Calculated properties

The (10-14) surface of Li3Ta8Ir8Ga3Sn5 (space group R3m) was studied in r2SCAN (remark: may be polar), where its surface energy σ equals 2.26 J/m2.
Within HSE06, LiAgAl2TiSi3O12 (space group P21) is found to have a calculated direct gap Eg^dir of 5.36 eV.
Within HSE06, orthorhombic Be2ZnO3 (space group Fdd2) is found to have a calculated direct gap Eg^dir of 5.61 eV, a mass density of 4.40 g/cm³ and a ΔE vs. competing phases of 88 meV atom⁻¹.
rhombohedral MgSbTe2I (space group R-3m) was studied in rev-vdW-DF2, where its net magnetization equals 0.00 μ_B/atom.
Within r2SCAN, rhombohedral Ga2Zr3N2 (space group R-3m) is found to have a mass density of 6.80 g/cm³, a ΔE vs. competing phases of 219 meV atom⁻¹, a crystal binding energy relative to isolated atoms of 5.79 eV/atom and a density of states at the Fermi level of 0.70 per eV per atom.
Within r2SCAN, the (01-15) surface of GaVO2 (space group R-3m) is found to have a work function Φ of 3.77 eV.
monoclinic NiFeTiZrSb2 (space group P2_1/m) was studied in r²SCAN+rVV10, where its formation energy equals -0.49 eV/atom.
orthorhombic TiKON (space group Pca2_1) was studied in r2SCAN, where its mass density equals 2.97 g/cm³ and its crystal binding energy relative to isolated atoms equals 5.29 eV/atom.